Simulation summary

Task: estimate the PBEsol+D3(BJ) result for ordered Mg0.25Hg0.25Zn0.5Se (space group #115) (-3% biaxial strain in the (001) plane).
Answer: energy relative to the unstrained cell 8.146 meV/atom and mean in-plane stress, positive in tension -1.854 GPa